DFT results

Q: What does r²SCAN give for BrHTl (space group Immm, #71) (remark: without LO-TO splitting)?
A: The maximum zone-center phonon frequency (no LO-TO splitting) is 4382 cm-1.

Task: estimate the HSE12 result for SiTeY2 (space group C2/m, #12).
Answer: computed Eg 0.00 eV

Task: estimate the PET-OMat-S (machine-learned potential) result for CdGaSbSe (space group R3m).
Answer: mean atomic volume 30.0 Å^3/atom

Q: What does r2SCAN+rVV10 give for CaClSTl (space group R3m, #160)?
A: The E_form is -1.86 eV/atom.

Q: What does r²SCAN give for TiMo2TaSi4 (space group Pmm2)?
A: The density of states N(E) averaged over approximately EF ± 0.2 eV is 0.447 states/eV per atom.

Task: estimate the LDA result for CuTlTe2 (space group I-42d) (remark: without LO-TO splitting).
Answer: maximum zone-center phonon frequency (no LO-TO splitting) 193 cm-1

Q: What does PBEsol give for ordered Ga2S2Te0.5Se0.5 (space group Imm2, #44)?
A: The polycrystalline shear modulus in the Voigt-Reuss-Hill approximation is 19.71 GPa, the modulus of elasticity (Hill average) is 47.81 GPa, the Hill-averaged Poisson ratio is 0.213, the longitudinal acoustic velocity (polycrystalline average) is 3.629 km s⁻¹ and the vt (polycrystal) is 2.192 km s⁻¹.

Q: What does PBEsol give for Cl6CrMg (space group R-3, #148)?
A: The computed Eg is 0.00 eV.

Q: What does LDA give for ordered Cs2Si0.5Ge0.5S3 (space group Cm, #8)?
A: The electron effective mass is 1.96 mₑ.

Q: What does HSE06 give for Cu2S3Zr (space group C2/m, #12)?
A: The computed minimum direct band gap is 1.605 eV.

Task: estimate the WC result for YAgAs (space group P-6m2) (on the lattice of YPdAs).
Answer: density of states N(E) averaged over approximately EF ± 0.2 eV 0.532 states/eV per atom and average electron speed at the Fermi level 4.587 10⁵ m/s

Task: estimate the PET-OMAD-S (machine-learned potential) result for CdS6Sn5 (space group C2/m, #12).
Answer: lowest zone-center optical phonon frequency (negative if imaginary) 49.80 cm-1

Task: estimate the rVV10 result for CsRbIBr (space group Imm2) (remark: doubtful: it includes the strain energy of another functional's geometry).
Answer: energy of mixing ΔE_mix (reference states: CsRbBr2 and CsRbI2, both in space group P-6m2) 8.745 meV per atom

As measured, GeO2 (phase not stated) has a formation enthalpy of -128.1 kcal/mol, or -1.852 eV/atom (298 K, apparently amorphous form, combustion calorimetry).
Task: estimate the LDA result for GeO2 (germanium(IV) oxide) (space group Cc, #9) (remark: doubtful: it includes the strain energy of another functional's geometry).
Answer: E_form -1.80 eV/atom

Task: estimate the HSE03 result for AgSnGaF6 (space group P312) (-3% biaxial strain in the (11-20) plane).
Answer: computed minimum direct band gap 4.128 eV

Task: estimate the HSE06 result for Co3Ta2V (space group R-3m, #166).
Answer: elastic constant C33 494.3 GPa, elastic constant C44 89.09 GPa, highest Γ-point phonon frequency of the simulation cell 357.3 cm-1, Hill-averaged Poisson ratio 0.291, longitudinal acoustic velocity (polycrystalline average) 5.833 km s⁻¹ and vt (polycrystal) 3.169 km s⁻¹